Calculated properties

formula, symmetry, functional, result
NiPtBi2, No. 164, HSE06, volume 20.9 Å³/atom
Ag2CdSiSe2Te2, No. 5, SCAN+rVV10, hole mass (harmonic mean over directions) 0.334 m_e